## orthorhombic Co₃Si [Pmmn], (100) facet, 7.9 Å thick layer
WC results
calculated energy band gap: 0.00 eV
measured: bulk Co3Si (phase not stated): band gap 0 eV (metallic, no gap)

## tetragonal Au₂Sn [I4/mmm], (101) facet, 17.0 Å thick layer
HSEsol results
calculated energy band gap: 0.00 eV

## monoclinic ordered Si₀.₅Ge₀.₅ [P2₁/m], (010) facet, H-capped slab of thickness 5.9 Å
HISS results
calculated energy band gap: 2.42 eV
measured: Si0.5Ge0.5 (alloy, amorphous): optical gap 1.45 eV (film, hydrogenated a-Si,Ge:H, about 50 at.% Ge, glow discharge, Tauc plot)

## trigonal ordered Rb₀.₅K₀.₅CdAs [P-3m1]
HSE results
calculated energy band gap: 0.46 eV